PBE run on B5AlN3Sb3 [Pm] finished: average first-shell bond length around the B site = 2.046 Å